DFT results

[r2SCAN+rVV10] amorphous SiO2 with 4.1 OH per nm², reaction O-H* + SiMe(NMe2)3 → O-SiMe(NMe2)2* + HNMe2 (first ligand exchange), 1.45 nm² cell (remark: not checked against measurements; one patch of a glass that a learned potential made): E_ads before reaction (negative = bound) = -1.37 eV, reaction energy with reactants and products at infinite separation = -1.49 eV, reaction energy from isolated reactants to adsorbed products (before desorption) = -1.96 eV, ΔE_des (gaseous product) = 0.47 eV